rev-vdW-DF2//r2SCAN+rVV10 gives the reaction [C2H3O2]* + HfI4 → I* + [C2H3O2]HfI3 at a full inhibitor layer of acetic acid (bound by AcOH + OH* → C2H3O2* + H2O; 3.4 per nm²) on amorphous SiO2 film surface with an areal OH density of 4.1/nm² (in-plane cell area 1.45 nm²) (remark: not checked against measurements; one patch of a glass that a learned potential made; the slab has a lower form) a TS energy relative to separated reactants of 0.58 eV, an activation energy from the adsorbed state of 1.80 eV, a reaction energy to the adsorbed products, relative to the separated reactants of -0.50 eV and a ΔE, separated reactants → separated products of 0.23 eV.